Simulation summary

Task: estimate the r²SCAN+U result for Ni6GeO8 (Fm-3m).
Answer: net moment 0.00 μB per atom

Task: estimate the r²SCAN result for YMoN3 (Pna21).
Answer: net moment 0.00 μB per atom

Task: estimate the r²SCAN result for full-Heusler Ni2MnAl.
Answer: net moment 1.20 μB per atom

Q: What does HSE06 give for zircon-type HoCrO4 (remark: 4f moments left out)?
A: The net moment is 0.00 μB per atom.

Q: What does r²SCAN+rVV10 give for Ca2Al2Se5 (P-3m1)?
A: The net moment is 0.00 μB per atom.

Task: estimate the PBE0 result for Sr2Ga6O11 (Pnnm).
Answer: net moment 0.00 μB per atom

Q: What does HSE06 give for Sr2LaTa3O11 (Immm)?
A: The net moment is 0.00 μB per atom.

Task: estimate the r²SCANh result for LiPN2 (I-42d).
Answer: net moment 0.00 μB per atom

Q: What does r²SCAN+rVV10 give for Mg2Ni3Sn2 (R3m)?
A: The net moment is 0.00 μB per atom.

Task: estimate the r²SCAN+U result for CuCdMn2O6 (C2/m).
Answer: net moment 0.00 μB per atom

Task: estimate the HSE06 result for PbTa2O6 (C2/c).
Answer: net moment 0.00 μB per atom

Task: estimate the r²SCAN+rVV10 result for ErTeI (Pmmn) (remark: 4f moments left out).
Answer: net moment 0.00 μB per atom

Q: What does HSE06 give for MgCd3S4 (P-43m)?
A: The net moment is 0.00 μB per atom.

Task: estimate the r²SCAN+rVV10 result for Li2In2Sn (P-3m1).
Answer: net moment 0.00 μB per atom

Task: estimate the PBEsol result for Zr3SnO8 (P2).
Answer: net moment 0.00 μB per atom

Task: estimate the r²SCAN result for ScPdP (Pnma).
Answer: net moment 0.00 μB per atom

Q: What does r²SCAN+U give for Cu8Fe2O5(PO4)4 (C2/m)?
A: The net moment is 0.00 μB per atom.

Task: estimate the r²SCAN result for Zn8TeSe7 (F-43m).
Answer: net moment 0.00 μB per atom

Q: What does PBE0 give for Na3Sr2TaO6 (C2/m)?
A: The net moment is 0.00 μB per atom.

Task: estimate the HSE06 result for Cu2ZnSiTeS3 (Cm).
Answer: net moment 0.00 μB per atom

Q: What does r²SCAN give for Mg2Hg (Pnma)?
A: The net moment is 0.00 μB per atom.

Q: What does HSE06 give for Ge2Te3 (R-3)?
A: The net moment is 0.00 μB per atom.

Q: What does r²SCAN give for Ti3NbIn2C2 (P3m1)?
A: The net moment is 0.00 μB per atom.

Q: What does r²SCAN give for Dy5As4S (I4/m) (remark: 4f moments left out)?
A: The net moment is 0.00 μB per atom.